Calculated properties

Q: What does r2SCAN+rVV10 give for Li₂Cu₂HfTe₄ in C2/m?
A: The average Li Bader charge is 0.90 e, the average Cu Bader charge is 0.05 e, the average Hf Bader charge is 1.83 e and the average Te Bader charge is -0.93 e.